Computed values

PET-OMat-S (machine-learned potential) gives the (11-20) surface of AuCu3Sn2Bi2 in P3m1 (6.4 Å film) a surface energy of 0.60 J/m^2.
r2SCAN gives neutral antisite zinc on the aluminum sublattice in Zn3Al in No. 139 (32-atom cell) a D(E) averaged from about 0.4 eV below to about 0.4 eV above E_F of 0.284 states/eV per atom.
PET-MAD-S 1.6 (machine-learned potential) gives a (110)-oriented BaZn2 surface in No. 74 (4.2 Å film) a surface energy of 0.55 J/m^2.
PBEsol+DMFT gives Br substituting for O (site 1 of 3) in Mg3V2O8 in Cmce (1 in 16) a highest long-lived on-site d-electron moment in the paramagnetic (PM) phase of 0.994 μ_B and a maximum short-time (τ = 0) d-shell moment of 1.612 μ_B.